How well do first-principles methods describe Al2(SeO4)3 (R-3)?

### Density
| source | value | notes |
|---|---|---|
| expt. | 3.56 g/cm³ | rhombohedral, powder |
| expt. | 3.62 g/cm³ | rhombohedral, powder, X-ray density |
| HSE | 3.57 g/cm³ | calculated |
| r²SCAN | 3.61 g/cm³ | calculated |